r2SCAN+rVV10 run on Pt(111)/MgCO₃(101̄4) interface (remark: this method failed a lab check: work of separation) finished: work of separation = 0.548 J/m²
r2SCAN+rVV10 run on HoTe(100)/ThOSe(001) interface (remark: this method failed a lab check: work of separation) finished: work of separation = 0.639 J/m²